## Ge4 S3 Se1 (Pm, No. 6), ordering with Pm symmetry, 33% of pairs unlike
rev-vdW-DF2 results
relative energy E_rel (reference: Cm ordering): -0.039 meV atom⁻¹

## BiSbS4 (P1), P1 order with 50% unlike pairs
HSE06+D3 results
remark: doubtful: the cells may differ in a second way, such as a distortion that only some of them made, so their differences needn't come from the stated change
relative energy E_rel (reference: Cm ordering): 0.642 meV atom⁻¹

## Ni1 Pd1 Pt10 (P2/m, No. 10)
EAM (force field) results
remark: doubtful: the cells may differ in a second way, such as a distortion that only some of them made, so their differences needn't come from the stated change
relative energy E_rel (reference: Cm ordering): 53.86 meV atom⁻¹

## Hf1 Si8 Zr3 (P-1, No. 2)
r2SCAN+D3(BJ)-ATM results
remark: doubtful: it includes the strain energy of another functional's geometry
relative energy E_rel (reference: Cm ordering): 0.121 meV atom⁻¹

## Al1 As1 In4 P3 Sb1 (Cc, No. 9), ordering with P1 symmetry, 100% of pairs unlike
LDA results
remark: doubtful: it includes the strain energy of another functional's geometry
relative energy E_rel (reference: Cm ordering): 0.179 meV atom⁻¹

## La4Pd3Rh (P-1), P1 order with 50% unlike pairs
HSE06 results
remark: doubtful: it includes the strain energy of another functional's geometry
relative energy E_rel (reference: Cm ordering): -1.976 meV atom⁻¹

## Co2 Fe1 Ni2 Pt1 (Amm2, No. 38), ordering with Amm2 symmetry, 57% of pairs unlike
PET-OMat-S (machine-learned potential) results
relative energy E_rel (reference: Cm ordering): -0.659 meV atom⁻¹

## Ag1 Au1 Pt3 (P1, No. 1)
LDA results
remark: doubtful: it includes the strain energy of another functional's geometry
relative energy E_rel (reference: Cm ordering): -0.352 meV atom⁻¹

## As1 In2 P1 (Cm, No. 8)
LDA results
remark: doubtful: it includes the strain energy of another functional's geometry
relative energy E_rel (reference: Cm ordering): 1.087 meV atom⁻¹

## Ag3 Au1 Ca1 In2 Mg1 (R-3m, No. 166)
SevenNet-0 (machine-learned potential) results
remark: doubtful: the cells may differ in a second way, such as a distortion that only some of them made, so their differences needn't come from the stated change
relative energy E_rel (reference: Cm ordering): 1.945 meV atom⁻¹

## Cd2 Mg2 S5 Zn1 (P1, No. 1), ordering with P1 symmetry, 55% of pairs unlike
PET-OMAD-S+D3(BJ) (machine-learned potential) results
relative energy E_rel (reference: Cm ordering): -1.271 meV atom⁻¹

## Cd1 Cu1 Ga1 S3 (Cm, No. 8), ordering with P1 symmetry, 57% of pairs unlike
AM05 results
remark: doubtful: it includes the strain energy of another functional's geometry
relative energy E_rel (reference: Cm ordering): 13.02 meV atom⁻¹